Simulation summary

| Compound | Symmetry | System | Method | Remark | Calculated band gap [eV] |
|---|---|---|---|---|---|
| KAu2P | No. 122 | +0.75% (001) biaxial strain | TPSS | doubtful | 0.92 |